At the PET-OMat-S (machine-learned potential) level, orthorhombic TiZrSr2O6 in Pmm2 (at 2 GPa) shows a cell volume per atom of 13.4 Å³/atom.